DFT results

* InGaZnO<sub>4</sub> in a low-density amorphous state at 4.75 g/cm³, Zn atom (bonded to 4 O; 3.99 Å from the defect) at interstitial H (charge +1; as a hydroxyl; nearest metals Ga at 2.6 Å, In at 2.8 Å, Ga at 2.9 Å, Zn at 3.0 Å and Zn at 3.4 Å): r2SCAN meta-GGA (remark: not checked against measurements; a learned potential made the glass; without the cell's charged background, about 0.2 eV higher per unit of positive charge; with the core hole its sign may differ) initial-state ΔBE(Zn 1s) vs. the Zn mean in the defect-free film 0.15 eV, initial-state contribution to the Zn 1s binding energy shift, referenced to the same atom with no defect present 0.04 eV
* wurtzite GaN with Sc on 16.7% of the cation sites, stress-free, one quasi-random Ga40Sc8N48 cell, single domain: DFT-LDA (remark: not checked against measurements) piezoelectric stress constant e33 1.24 C/m², piezoelectric stress constant e31 -0.52 C/m², piezoelectric stress constant e15 -0.31 C/m², piezoelectric stress constant e<sub>31</sub>,f of a clamped thin film -1.00 C/m²
* HexSH adsorbed on amorphous SiO2 with 4.1 Si-CH3 per nm², coverage 0.69 per nm², intact: RPBE-D3//r2SCAN+rVV10 (remark: not checked against measurements; one small patch, and a learned potential made the glass) adsorption energy, negative when adsorption is favourable -0.65 eV
* CaRh<sub>3</sub>B<sub>2</sub> (P6/mmm), r2SCAN structure: DFT (PBEsol) ρλ along the a axis at constant λ 27.9 ×10⁻¹⁶ Ω m², (ρ₀λ)_c, constant mean free path 16.3 ×10⁻¹⁶ Ω m², ρ×λ figure of merit (constant mean free path, from the isotropic average of the conductivity tensor) 22.6 ×10⁻¹⁶ Ω m²
* copper (Fm-3m), Ru solute atom at the (111) surface, unreconstructed, with the B step (close-packed, with a triangular microfacet), on the vicinal (332) surface with terraces 11.7 Å wide, one Ru per 7.6 Å of step, with Ru in place of a top-layer Cu atom in the terrace's middle: DFT (PBEsol) (remark: converged only to about 0.04 eV) work-function shift Δφ with respect to the clean surface 0.09 eV
* Mn at the Σ3 (111)[1-10] symmetric tilt grain boundary (coherent twin) in fcc Rh, substituting for Rh, 1.33 solute atoms per nm²: DFT-LDA magnetic moment of the Mn solute 2.67 μ_B
* fluorinated rutile SnO<sub>2</sub>(110) (9.3 F/nm²), ligand transfer F* + BCl3 → Cl* + BFCl2, which hands Cl to a top Sn atom (originally bonded to 5 O and 1 F), 1.29 nm² cell: transition-state theory on HSE06-D3(BJ)//r2SCAN+rVV10 (remark: r2SCAN+rVV10 missed its lab check on barriers; its electronic state is in doubt; sensitive to the slab's thickness) log10 of the gas-surface reaction rate per open site in s⁻¹ at 1 Torr and 150 °C, gas phase as the initial state -2.5, log10 of the gas-surface reaction rate per open site in s⁻¹ at 1 Torr and 250 °C, gas phase as the initial state -1.9, log10 of the gas-surface reaction rate per open site in s⁻¹ at 1 Torr and 350 °C, gas phase as the initial state -1.4, log10 of the surface reaction rate constant in s⁻¹ at 150 °C, from the adsorbed state 3.6, log10 of the surface reaction rate constant in s⁻¹ at 250 °C, from the adsorbed state 5.1, log10 of the surface reaction rate constant in s⁻¹ at 350 °C, from the adsorbed state 6.1
* interstitial H in amorphous In-Ga-Zn oxide (In:Ga:Zn = 2:1:1), mean over sites: HISS (remark: a learned potential made the glass; leaves out levels buried in the valence band, so may be too shallow) filled Kohn-Sham defect level of H relative to the conduction band minimum (CBM) in the -1 charge state -2.67 eV